Within scalar-relativistic r2SCAN, the isolated neutral Fe–Kr diatomic system (lowest electronic state found, unrestricted calculation) is found to have a net number of unpaired spins at a separation of 0.6 Å of 0.00, a net number of unpaired spins at a separation of 0.7 Å of 0.00, a net number of unpaired spins at a separation of 0.8 Å of 0.00, a net number of unpaired spins at a separation of 0.9 Å of 0.00, a net number of unpaired spins at a separation of 1 Å of 2 and a net number of unpaired spins at a separation of 1.1 Å of 2.
the gas-phase reaction Al(N(CH3)2)2(acac) → Al(N(CH3)2)(CH3N)(acac) + CH3 (acac: acetylacetonate) was studied in a collision-limit estimate on r2SCAN-D4//PBE0-D3(BJ) with Lindemann falloff (remark: not checked against measurements), where its log10(k$_{max}$ / s⁻¹) at 300 °C in 100 Pa N$_2$, with k$_{max}$ an upper bound on the rate constant equals -9.8.